compound & space group & case & functional & remark & result \\
\hline
cubic FeGaSi & No. 216 & - & PET-OMat-S (machine-learned potential) & - & VRH shear modulus G 36.94 GPa; Hill Young's modulus E$_H$ 101.1 GPa; C$_{11}$ 166.4 GPa; C$_{12}$ 108.4 GPa; C$_{44}$ 43.43 GPa; ν (Hill average) 0.368 \\
tetragonal HfCu$_2$Zn & No. 123 & on the lattice of HfIr2Zn & r2SCAN+SOC & - & electronic density of states near the Fermi level (within about 0.2 eV) 0.773 states/eV per atom \\
HgMg3S4 & R3m & - & PET-MAD-S 1.6+D3(BJ) (machine-learned potential) & - & VRH shear modulus G 17.83 GPa; Hill Young's modulus E$_H$ 48.62 GPa; C$_{11}$ 88.53 GPa; C$_{12}$ 47.61 GPa; C$_{13}$ 40.91 GPa; C$_{33}$ 96.24 GPa \\
orthorhombic Cs$_2$AuAs & No. 63 & - & r2SCAN & without LO-TO splitting & maximum zone-center phonon frequency (no LO-TO splitting) 200 cm-1 \\